DFT results

α-cristobalite SiO2(101) with 4.9 single silanols per nm², surface O atom (bonded to Si, and to Ta of the adsorbate; 0.3 Å below the adsorbate-free surface's top heavy atom) beside the adsorbed product of the step Ta-O-H* + HfCl4 → Ta-O-HfCl3* + HCl (earlier: TaCl5 binds at O-H and loses Cl as HCl, then H2O replaces the grafted group's Cl with OH, releasing HCl (four times)), coverage 0.61 per nm² by r²SCAN ΔSCF on r²SCAN+rVV10 geometries (remark: its lab check passed, but had no case like this; the product may have lower forms) => core-level O 1s binding energy (from the vacuum level of the adsorbate-free surface, calibrated to one measured line) 537.28 eV, core-level O 1s binding-energy shift (relative to the substrate's own line) -0.69 eV, initial-state part of the O 1s shift (relative to the substrate's own line) -0.01 eV, final-state (screening) part of the O 1s shift (relative to the substrate's own line) -0.68 eV
hydroxylated α-Al₂O₃(0001) slab carrying 15.3 bridging OH groups per square nanometer of surface, surface O atom (bonded to 2 H and 2 Al; donating 2 H bonds to O; level with the adsorbate-free surface's top heavy atom) beside intact adsorbed CF3COOH, surface concentration Γ = 0.73 nm⁻² by r²SCAN ΔSCF on r²SCAN+rVV10 geometries (remark: its lab check passed, but had no case like this; partly dissociated, with a bond stretched by over 18%) => core-level O 1s binding energy (from the vacuum level of the adsorbate-free surface, calibrated to one measured line) 536.61 eV, core-level O 1s binding-energy shift (relative to the substrate's own line) 2.37 eV, initial-state part of the O 1s shift (relative to the substrate's own line) 1.71 eV, final-state (screening) part of the O 1s shift (relative to the substrate's own line) 0.66 eV
amorphous HfO2 with 6.7 OH per nm², surface O atom (bonded to H and Hf, and to C of the adsorbate; donating an H bond to O; 0.3 Å below the adsorbate-free surface's top heavy atom) beside intact adsorbed acetone, coverage 0.84 per nm² by r²SCAN ΔSCF on r²SCAN+rVV10 geometries (remark: its lab check passed, but had no case like this; one small patch, and a learned potential made the glass; a bond of the surface opens) => core-level O 1s binding energy (from the vacuum level of the adsorbate-free surface, calibrated to one measured line) 537.47 eV, core-level O 1s binding-energy shift (relative to the substrate's own line) 3.12 eV, initial-state part of the O 1s shift (relative to the substrate's own line) 1.86 eV, final-state (screening) part of the O 1s shift (relative to the substrate's own line) 1.26 eV